Calculated properties

Task: estimate the rVV10 result for W$_{2}$Ta$_{2}$S$_{3}$Se$_{5}$ [P3m1].
Answer: atomic volume 21.1 A^3/atom

Q: What does HSE06@PBE give for the ZnSiN$_{2}$(11-20) surface [R3m] (film thickness 7.6 Å)?
A: The calculated min. direct gap is 2.572 eV.

Q: What does AM05 give for LiAuSn [P6$_{3}$/mmc]?
A: The average DOS within approximately ±0.4 eV of the Fermi level is 0.278 states/eV per atom.

Q: What does r2SCAN+D4 give for Sb4S3Se3 [Pmc21] (remark: doubtful: it includes the strain energy of another functional's geometry)?
A: The formation energy is -0.31 eV per atom.

Q: What does r2SCAN give for Mg$_{2}$Mo$_{3}$O$_{8}$ [P6$_{3}$mc] (remark: doubtful: the cell's symmetry or starting geometry may have kept it from a lower structure)?
A: The average DOS within approximately ±0.4 eV of the Fermi level is 0.036 states/eV per atom.

Task: estimate the r2SCAN result for Pb at the Sb position in Bi$_{5}$Sb$_{3}$ [R3m] (1 of 12 replaced).
Answer: calculated energy gap between occupied and unoccupied states 0.000 eV and calculated width of the largest electronic gap close to E$_{F}$ 0.215 eV

Q: What does r2SCAN give for a neutral N vacancy (next to 6 Ti) in ZrTi4N5 [C2/m] (30-atom cell)?
A: The average DOS within approximately ±0.4 eV of the Fermi level is 0.422 states/eV per atom.

Q: What does r2SCAN give for the (110) surface of B2 YIr [Pm-3m] (14.3 Å film)?
A: The work function is 3.78 eV.

Q: What does PBEsol give for the VCrAs2 (010) surface [No. 26] (slab thickness = 6.2 Å)?
A: The specific surface energy is 2.50 J/m².

Q: What does r2SCAN give for a film, in (110) orientation, of InSb (≈12-Å-thick layer)?
A: The CBM depth below vacuum is 3.89 eV.

Task: estimate the PW91 result for V$_{2}$ZnAl [P4/mmm].
Answer: calculated bandgap 0.00 eV

Task: estimate the r2SCAN+D3(BJ) result for the (100) surface of orthorhombic LaScO3 [Pnma] (11.5 Å film).
Answer: CBM depth below vacuum 1.79 eV